First-principles data

Within DFT-r2SCAN, a Li-on-Si substitution in 4H-SiC [P6_3mc, hexagonal] (4H polytype, quasi-cubic (k) Si site, neutral, 3 unpaired electrons) is found to have a minimum principal value of the onsite force-constant tensor Φ_ii of the lithium atom of 3.9 eV/Å², an intermediate principal on-site spring constant k_mid of lithium of 5.4 eV/Å² and an on-site force constant of Li along the stiffest direction of 5.4 eV/Å².

Within DFT-r2SCAN, interstitial Li in BN [F-43m] (charge +1) is found to have an onsite force constant Φ_ii of the lithium atom along any direction of 28.8 eV/Å².

Within DFT-PBEsol, Li in an interstitial position in GaN (charge +1) is found to have a minimum principal value of the onsite force-constant tensor Φ_ii of the lithium atom of 5.7 eV/Å², an intermediate principal on-site spring constant k_mid of lithium of 8.6 eV/Å² and an on-site force constant of Li along the stiffest direction of 8.6 eV/Å².

Li on Al's site in wurtzite AlN [P63mc] (charge -2) was studied in DFT-HSE06, where its minimum principal value of the onsite force-constant tensor Φ_ii of the lithium atom equals 5.3 eV/Å², its intermediate principal on-site spring constant k_mid of lithium equals 6.3 eV/Å² and its on-site force constant of Li along the stiffest direction equals 6.3 eV/Å².